r2SCAN predicts that the (111) surface plane of GaP (F-43m, no. 216) (Ga atom 2.01 Å beneath the outermost atom on one side of a stepped slab, thickness 18.9 Å, in-plane cell 7.71 Å × 7.71 Å, cell angle 60°) (remark: may depend on the slab's thickness) has a Bader effective charge Q of 0.86 e and a minimum Ga-P distance of 2.334 Å.
r2SCAN predicts that the (210) surface plane of LiF (Fm-3m, no. 225) (16.1 Å slab, cleavage between layers 0.89 Å apart, Li and F both outermost on each side, reconstruction in a 3.99 Å by 8.92 Å cell, for the Li at depth 0.11 Å from the outermost atom) has a Bader effective charge Q of 0.92 e and a minimum Li-F distance of 1.876 Å.
r2SCAN gives the (211) surface plane of CaO (Fm-3m, no. 225) (stepped cleavage, slab 15.6 Å thick, in-plane lattice vectors of 6.78 and 8.30 Å, top calcium atom) a Bader effective charge Q of 1.47 e and a minimum Ca-O distance of 2.104 Å.